DFT results

| compound | space group | theory | net magnetization [μB per atom] |
|---|---|---|---|
| CaEuO2 | P4/mmm | DFT-r2SCAN | 1.75 |
| Co5Pt2V | #47 | DFT-r2SCAN | 1.19 |
| Al3BeN5Si | #1 | DFT-r2SCAN | 0.00 |
| Cs2F4Pd | #123 | r2SCAN+rVV10 | 0.00 |
| RbBi2CuTeSe3 | Cmcm | r2SCAN+rVV10 | 0.00 |
| cubic perovskite rubidium manganese trichloride | - | DFT-r2SCAN | 0.00 |
| FeGa2 | #70 | DFT-PBE | 0.00 |
| CoGaLiTa | #216 | DFT-PBE | 0.00 |
| AlIr2LaSi | #129 | DFT-PBE | 0.00 |
| thallium tetrafluoroaluminate | #140 | DFT-PBE | 0.00 |
| Rb2MnSe2 | Ibam | DFT-HSE06 | 0.00 |
| BeMn2O4 | Pnma | r2SCAN+U | 0.57 |
| AuLaO | #129 | DFT-PBE | 0.00 |
| calcium cyanamide | #166 | DFT-PBE | 0.00 |
| Ba2UVO6 | Fm-3m | DFT-r2SCAN | 0.00 |
| TlBaSe2 | I-42m | r2SCAN+rVV10 | 0.00 |